With PBEsol, we obtain for Si: the Si(001) surface with 2 N, 1 O and 1 H added, and 1 Si removed, structure 9ae850 an energy relative to the initial configuration of -0.02 eV.